Computed values

alpha-tellurium(IV) oxide was studied in GGA-PBE, where its lattice constant a equals 4.976 Å, its lattice constant c equals 7.628 Å, its density equals 5.612 g/cm³, its mean distance to the nearest neighbour equals 1.912 Å, its shortest distance from O to its first shell of neighbours equals 1.912 Å and its longest distance from O to its first shell of neighbours equals 1.912 Å. As measured, TeO2 (P43212) has a = 4.81, c = 7.613 Å (paratellurite, tetragonal) and a density of 5.99 g/cm³ (paratellurite, 298 K).